Simulation summary

DFT-r2SCAN run on Zn2SnO4 (P4122) doped with 1.5×10^21 cm^-3 Zr on Sn sites (12.5% substitution), periodic array of neutral dopants, at the undoped r2SCAN lattice, site symmetry 2 (remark: not checked against measurements) finished: average first-shell distance around zirconium = 2.109 Å, shortest distance from Zr to an atom in its first coordination shell = 2.023 Å, max. Zr NN distance = 2.198 Å, off-centre displacement of zirconium = 0.09 Å, average bond length of the replaced host atom before doping = 2.076 Å
B3LYP-D4/C-PCM run on first intermediate in the aqueous cleavage of the B-O bond of B(OH)F-OSi(OH)3 (a cluster model of borosilicate glass) by HF with H3PO4, 3 further explicit waters, etchant at 1 mol/L, its parts already together, associative path; at this point: adduct finished: boron–oxygen separation along the bond to the leaving group = 1.423 Å
G0W0@ωB97X-D3(BJ)//ωB97X-D3(BJ) run on gaseous RuH(CO)3, name: tricarbonylhydridoruthenium (remark: not checked against measurements) finished: BE of occupied level 1 (levels counted from the highest, degeneracies grouped) = 8.8 eV, BE of occupied level 2 (levels counted from the highest, degeneracies grouped) = 9.1 eV, BE of occupied level 3 (levels counted from the highest, degeneracies grouped) = 9.3 eV, BE of occupied level 4 (levels counted from the highest, degeneracies grouped) = 9.6 eV, BE of occupied level 5 (levels counted from the highest, degeneracies grouped) = 9.9 eV, BE of occupied level 6 (levels counted from the highest, degeneracies grouped) = 10.4 eV
DD-PBE0 on HSE06 geometries run on zinc-blende gallium arsenide, B_Ga-Ga_As pair, charge +1, spin 1/2, about Cs symmetry, nucleus: As with 1 B at 2.14 Å and 3 Ga at 2.47 to 2.49 Å, 3.47 Å from the atom with the most spin, mean of 2 alike (remark: probably depends on the cell's size; the isotropic part lacks core polarization) finished: ⁷⁵As isotropic hfcc = 16.6 MHz, ⁷⁵As anisotropic hyperfine constant b (A∥ = a + 2b) = 4.11 MHz
optB88-vdW//rev-vdW-DF2 run on reaction Ni(CH2CHCH2)(Cp)* → Ni(cyclo[CCHCHCHCH])(CH2CHCH2)* + H* on Si-terminated NiSi2(111) precovered with 15.6 Ni per nm², simulation cell of 1.15 nm² in the surface plane (remark: the same calculation in rev-vdW-DF2 missed its lab check on clean surfaces' barriers; it binds differently on the clean surface) finished: ΔE_TS relative to the clean surface (gas-phase reference for both) = -0.45 eV
PBEsol on r2SCAN geometries run on initially bare Al(110), then modified (added Br: 17.8 per nm²), recoil ejection of Br from the surface, kick along the outward normal to the Br atom, which has 1 Br-Al bond to the surface and is outermost, 0.90 nm² cell at 0 K (remark: the same calculation in r2SCAN missed its lab check on differences between elements' cohesive energies) finished: frozen-geometry removal energy E_rem of neutral Br = 3.97 eV
LC-ωPBE-D3(BJ)/SMD//B3LYP-D4 run on HOAc-aided hydrolytic cleavage of Si-O in SiF3-OSi(OH)3 in water, SiF3-OSi(OH)3 being a cluster model of SiO2, microsolvated by 3 extra waters, 1 mol/L etchant, associative route (remark: this method missed its lab check; a lower path may exist) finished: largest free energy barrier at 25 °C measured from the reactants or any preceding minimum = 34.8 kJ mol⁻¹, base-10 logarithm of the per-bond Eyring rate in s⁻¹ at 25 °C and an etchant concentration of 1 mol L⁻¹ = 6.7
r2SCAN on HSE06 geometries run on ferroelectric orthorhombic hafnium oxide, point defect Ta_Hf, q = -2, S = 1/2, approximately C1 symmetry (remark: this charge is never the stable one; the electron may be partly the host's own) finished: total net spin on hafnium atoms = 0.14 electrons, total net spin on oxygen atoms = 0.26 electrons, total net spin on tantalum atoms = 0.60 electrons
HSE06-D3(BJ)//r2SCAN+rVV10 run on amorphous SiO2 with a surface OH density of 4.1 nm⁻², reaction O-H* + O-Al(NMe2)2* → (O)2Al(NMe2)* + HNMe2 (later ligand exchange; following O-H* + Al(NMe2)3 → O-Al(NMe2)2* + HNMe2; the grafted Al is bonded to one O and one OH of the surface), periodic cell with a 1.45 nm² cross section (remark: r2SCAN+rVV10 missed its lab check on barriers; may be largely strain; one patch of a glass that a learned potential made) finished: E_TS − E_IS (activation barrier from the start of the path) = 0.24 eV, reverse energy barrier from the product state before desorption = 0.65 eV
DFT-r2SCAN run on Mo (molybdenum) in Im-3m, cubic, ordered substitutional alloy with Au occupying 1/16 of the Mo sites, uncharged Mo15Au ordered cell, symmetry Pm-3m, pulled along [100] under uniaxial stress finished: elastic strain energy per atom under a tensile strain of 1% = 1.5 meV atom⁻¹, elastic strain energy per atom under a tensile strain of 2.5% = 9.0 meV atom⁻¹, elastic strain energy per atom under a tensile strain of 5% = 33.8 meV atom⁻¹, elastic strain energy per atom under a tensile strain of 7.5% = 71.2 meV atom⁻¹, elastic strain energy per atom under a tensile strain of 10% = 117.5 meV atom⁻¹, elastic strain energy per atom under a tensile strain of 11.2% = 142.5 meV atom⁻¹
DD-r2SCAN run on wurtzite aluminum nitride in P63mc, hexagonal, Ga_Al-N_i pair, most stable geometry for each charge state (remark: not checked against measurements) finished: algebraically smallest eigenvalue of P_ij, the elastic dipole tensor, in the +2 charge state with E_F at the valence-band edge (positive if the crystal expands) = 10.4 eV, second-largest principal value of the elastic dipole tensor P_ij at q = +2 with the Fermi level at the valence band edge (positive sign for expansion) = 11.5 eV, largest elastic dipole eigenvalue at charge +2, Fermi energy at the valence-band maximum (positive if the lattice expands) = 33.5 eV
r2SCAN+rVV10 on r2SCAN geometries run on initially bare Si(100), with buckled dimers (p(2×2)), then modified (added H: 8.5 per nm²), recoil ejection of SiH2 from the surface, kick along the outward normal to the group SiH2 as a whole, which has 2 Si-Si bonds to the surface and whose Si lies 1.28 Å below the highest atom, 1.18 nm² cell at 0 K (remark: the same calculation in r2SCAN missed its lab check on differences between elements' cohesive energies) finished: rigid separation energy of neutral SiH2 from the surface (no atoms relaxed) = 5.27 eV